We ran r2SCAN+rVV10 on K2PtBr4 (P4/mmm) and found that its root-mean-square displacement of K along one axis at 0 K is 0.068 Å, its root-mean-square displacement of Pt along one axis at 0 K is 0.039 Å and its root-mean-square displacement of Br along one axis at 0 K is 0.053 Å. We ran r2SCAN+U and HSE06 on FeTi(PO$_{4}$)$_{2}$ (P2$_{1}$/m, #11) and found that its ν of the strongest IR band is 990 cm-1, its intensity of the strongest IR band is 2371 km/mol, its total infrared intensity is 12512 km/mol and its largest ω$_{LO}$ among the polar modes is 1299 cm-1. When conduction-band electrons in silver tetrathioarsenate (P$\bar{4}$3n, #218) is calculated with r2SCAN + spin-orbit coupling (remark: The undoped crystal's own electrons and holes change the coefficient by 10 μV/K or more up to 10¹⁸ per cm³ at 900 K, and the second set's often at heavier doping and lower temperature too. Those values hang on the gap, and on giving electrons and holes the same relaxation time. r2SCAN usually makes a gap too narrow. HSE06 gives these bands a gap of 1.38 eV), the thermopower at 600 K for a doping level of 1e+18 cm⁻³ is -396 μV/K, the thermopower at 600 K for a doping level of 1e+19 cm⁻³ is -211 μV/K and the thermopower at 600 K for a doping level of 1e+20 cm⁻³ is -85 μV/K. We ran r2SCAN+rVV10 on CaYCuTe3 (P21/m) (at 300 K) and found that its phononic part of the thermal conductivity for heat flow along the crystallographic a axis is 1.2 W/m-K, its κ$_{L}$,b is 1.8 W/m-K and its c-axis phonon thermal conductivity k$_{ph}$ is 1.2 W/m-K.